Simulation summary

niobium carbide NbC (space group Fm-3m), iridium in an interstitial position (Ir_i) | r2SCAN (remark: not checked against measurements; it pushes an atom of C off its site) | Ir defect formation energy (reference: elemental bulk Ir): 7.91 eV
fluorinated (111) facet of bixbyite-structured Y2O3 carrying 3.1 bridging fluorine atoms per square nanometer, after taking up 3.1 HF per square nanometer, removal of one surface atom as YF3(g), 1.94 nm² cell | r²SCAN+rVV10 (remark: not checked against measurements; a rebuilt layer, which a real surface needn't reach; an upper bound) | ΔE_rem (minimum over sites found, any ligands supplied by the surface): 8.08 eV